First-principles data

formula	symmetry	system	theory	average volume per atom [Å^3/atom]
LaRhPb3	I4mm, tetragonal	-	PET-OMAD-S (machine-learned potential)	27.0
SrAlGaPo4	I222, orthorhombic	-	r²SCAN+rVV10	35.2
Cd5ZnSSe5	R3, rhombohedral	-	r²SCAN+rVV10	26.7
ordered Mg0.4Zn0.6O	I-4m2, tetragonal	at p = 6 GPa	rigid-ion Morse (force field)	11.4
ordered CdS0.75Te0.125Se0.125	Pm, monoclinic	-	DFT (r2SCAN)	26.9
Mg4Sn3GeAs8	P1	-	PET-OMAD-S (machine-learned potential)	26.9
NaLuAs2O7	C2, monoclinic	-	WC	14.1
Cd3SSe2	Cc	-	DFT (r2SCAN)	27.6